formula & symmetry & case & functional & remark & result \\
\hline
CH$_{3}$C(CH)CH adsorbed on the Mo(321) surface & - & - & optB88-vdW//rev-vdW-DF2 & the same calculation in rev-vdW-DF2 missed its lab check & energy of formation from CH$_{4}$(g) and H$_{2}$(g) 2.10 eV \\
Si-H cleavage by HF$_{2}$⁻(aq) in Si(SiH$_{3}$)F$_{2}$-H (cluster model for Si) & - & 3 extra explicit H2O, [etchant] = 1 M, associative pathway & ωB97M-V/SMD//B3LYP-D4 & this method missed its lab check & ΔG$_{RC}$ relative to isolated reactants (T = 25 °C) 11.8 kJ mol⁻¹; Gibbs energy of activation Δ‡G for TS1 measured from the isolated reactants (formation of the Si-F bond, 25 °C) 12.3 kJ mol⁻¹; ΔG of the first intermediate (adduct) vs. separated reactants at 25 °C -7.5 kJ mol⁻¹; ΔG‡ of TS2 (Si–F bond making with H transfer, 25 °C) measured from the separated reactants 23.2 kJ mol⁻¹; ΔG of the second intermediate vs. separated reactants (adduct, 25 °C) 20.4 kJ mol⁻¹; Gibbs energy of the third transition state relative to the separated reactants (Si-H breaks and H transfer, 25 °C) 29.6 kJ/mol \\
gaseous CoCl3 & - & - & ωB97M-V//PBE0-D3(BJ) & - & energy of the broken-symmetry triplet relative to the quintet 85.1 kJ/mol \\
gaseous SiBr(NMe2)3 & - & - & PBE0-D3(BJ) & - & permanent electric dipole moment 2.57 D; HOMO level -6.44 eV; calculated frontier orbital energy gap 6.13 eV; zero-point vibrational energy 657.5 kJ mol⁻¹; S⦵(298 K) 547 J/(mol K); harmonic wavenumber of the most intense infrared absorption 2992 1/cm \\
low-density non-crystalline InGaZnO$_{4}$ (mass density 5.24 g/cm³) & - & Ga atom (with a share of the trapped electrons; neighbours O at 1.86, 1.88 and 1.88 Å; nearest metal In at 2.70 Å; 3.15 Å from the defect) at interstitial H (charge -1; as a hydroxyl; nearest metals In at 2.4 Å, In at 2.5 Å, Zn at 2.6 Å, Zn at 2.8 Å and Ga at 3.1 Å) & r2SCAN meta-GGA & such values missed their lab check; a learned potential made the glass; metals trap two of the electrons, and in HSE06 such forms are almost never as stable as charge +1; includes a lasting rearrangement of the glass & quadrupole interaction constant C_Q of the ⁷¹Ga nucleus 12.1 MHz; electric field gradient asymmetry parameter 0.34 \\
a-MoO$_{3}$ with 4.1 OH/nm² (Mo native oxide model) & - & reaction MoCl5 → MoCl4* + Cl* at a full inhibitor layer of 3-hexyne (bound by hexyne + H* → C6H11*; 2.7 per nm²), less one molecule per cell,, 10 Pa gas pressure, 1.46 nm² cell & transition-state theory on rev-vdW-DF2//r2SCAN+rVV10 & not checked against measurements; one patch of a glass that a learned potential made; the top may be a constrained point on the way into the layer; with estimated vibrations & log10 of the rate constant from the adsorbed state in s⁻¹ at 400 °C 10.7 \\
perovskite SrTiO$_{3}$ with 1 Zn substituting for Ti and 1 O vacancy per 8 formula units & - & most stable configuration found, fully relaxed cell, P1 symmetry & HSE06 on r2SCAN+rVV10 geometries & not checked against measurements; its symmetry isn't settled & calculated electronic band gap 2.94 eV \\
wurtzite AlN & - & lithium–hydrogen defect pair (Li$_{\mathrm{Al}}$–H$_{\mathrm{i}}$), charge state 0, Cs symmetry, close to C3v & RPBE at r2SCAN's lattice & - & bond length r(H–N) in the defect centre 1.018 Å; H···A distance (A = nearest acceptor faced by the defect H, here N) 2.527 Å; bond length r(Li–H) in the defect centre 1.811 Å \\
gas-phase reaction AlH2(N(CH3)2) → AlH(N(CH3)2) + H & - & - & a collision-limit estimate on r2SCAN-D4//PBE0-D3(BJ) with Lindemann falloff & not checked against measurements & log10 of the upper-bound rate coefficient in s⁻¹ (300 °C, 100 Pa N$_{2}$ buffer gas) -14.1 \\
Hf$_{0.5}$Zr$_{0.5}$O$_{2}$ (polar orthorhombic Pca2₁) doped with Ga on 18.8% of the cation sublattice and charge-balanced by vacancies on 4.69% of O sites & - & unstressed, disorder represented by a single Hf$_{13}$Zr$_{13}$Ga$_{6}$O$_{61}$ quasirandom cell & DFT-LDA & - & mean strain-clamped static permittivity, electronic plus ionic 22.7; static relative permittivity ε$_{r}$ along the long axis a at constant strain 20.9; ε$_{22}$^S (static) 23.9; clamped static relative permittivity along the polar axis c 23.4 \\
HfO$_{2}$ (polar orthorhombic Pca2₁) doped with Sc on 12.5% of the cation sublattice and charge-balanced by vacancies on 3.12% of O sites & - & σ = 0, Hf$_{28}$Sc$_{4}$O$_{62}$ SQS (one configuration), monodomain, direction 1 = longest axis, direction 3 = +P defined from the fluorite structure & r2SCAN+rVV10 & - & clamped-ion piezoelectric constant e33 0.52 C/m²; internal-strain term of e33 -1.49 C/m²; clamped-ion elastic constant C33 446 GPa \\
gas-phase reaction GeH2(thf) → GeH2 + THF & - & thf: tetrahydrofuran & a collision-limit estimate on ωB97M-V//PBE0-D3(BJ) & not checked against measurements & upper limit of log10 k∞ (k∞ in s⁻¹) at 200 °C 8.7; upper limit of log10 k∞ (k∞ in s⁻¹) at 300 °C 10.1; upper limit of log10 k∞ (k∞ in s⁻¹) at 400 °C 11.0 \\
gaseous LaS⁻ & - & anion of: lanthanum monosulfide & ωB97M-V//ωB97X-D3(BJ) & - & ground-state multiplicity 1 \\
NiSi$_{2}$ & No. 225 & randomly distributed substitutional Ge on Si sites, 12.1 defects per 100 lattice sites, i.e. 18% of the Si sublattice & DFT (PBEsol) & - & minimum Ge–Ge nearest-neighbor distance 2.70 Å; minimum Ge–Ni nearest-neighbor distance 2.34 Å; minimum Ge–Si nearest-neighbor distance 2.69 Å; minimum Ni–Ni nearest-neighbor distance 3.69 Å; minimum Ni–Si nearest-neighbor distance 2.27 Å; minimum Si–Si nearest-neighbor distance 2.64 Å \\
the gas-phase ligand exchange TaI5 + AlH3 → TaHI4 + AlH2I & - & - & PBE0-D3(BJ)//ωB97X-D3(BJ) & not checked against measurements & ΔH$_{TS}$ (298 K, singlet, step 2 of 2, vs. separated reactants) -112.0 kJ mol⁻¹ \\
amorphous In-Ga-Zn-O (In:Ga:Zn = 1:3:6) & - & O atom (bonded to 1 In, 1 Ga and 2 Zn at 1.86 to 2.44 Å), no defects, quench #3 & r2SCAN with semicore states & such values missed their lab check; a learned potential made the glass & ¹⁷O quadrupole coupling C_Q (eQV_zz/h) -2.12 MHz \\